formula  symmetry  functional  main Raman peak position [1/cm]  Raman peak area percent (strongest line)  scattering efficiency of the strongest Raman line [×10⁻⁹ per cm per sr]  sum of the scattering efficiencies of all Raman lines [×10⁻⁹ per cm per sr]  average electronic contribution to the dielectric constant
AsGeP  C2  r2SCAN+rVV10 and r2SCAN  216  52  13000  26000  8.82
trigonal diyttrium dioxide sulfide  -  DFT (r2SCAN)  437  35  110  330  4.73
KNO2 (potassium nitrite)  Cm  DFT (r2SCAN)  135  41  120  300  2.05
Ag2O4SiZn  I-4  DFT (r2SCAN)  854  69  170  250  4.09